[our DFT code (r2SCAN)] Pt(100)/MgO/NiO/MgO stack at +2% strain: surface work function = 3.28 eV, E_ord = 128 meV, stress in the film = -4.92 N/m, work of separation = 1.03 J/m2
[our DFT code (r2SCAN)] Ag(100)|MgO|NiO: surface work function = 3.87 eV, E_ord = 107 meV, stress in the film = 4.34 N/m, work of separation = 0.601 J/m2
[our DFT code (r2SCAN)] Pd(100)|MgO|NiO|MgO at −0.68% strain: surface work function = 3.29 eV, E_ord = 83.4 meV, stress in the film = -21.7 N/m, work of separation = 1.02 J/m2
[our DFT code (r2SCAN)] Ag(100)|NiO|NiO|NiO at −0.4% strain: surface work function = 3.80 eV, E_ord = 134 meV, stress in the film = 3.86 N/m, work of separation = 0.986 J/m2
[VASP (PBE+U)] Ag(100)|MgO|NiO|ZnO at −1.5% strain: surface work function = 3.44 eV, E_ord = 59.9 meV, work of separation = 0.337 J/m2
[our DFT code (PBE)] Au(100)|MgO|MgO|MnO at −2% strain: surface work function = 3.50 eV, E_ord = -52.4 meV, work of separation = 1.50 J/m2
[VASP (PBE+U)] MnO film on Mo(100) with a ZnO buffer layer: surface work function = 2.79 eV, E_ord = 12.0 meV, stress in the film = -0.724 N/m, work of separation = 3.03 J/m2
[spin-polarised PBEsol] strained Rh/Ni2/Co1/Re1 heterostructure (ε = −0.5%): surface work function = 5.50 eV, ideal work of separation of the cap layer = 7.07 J/m2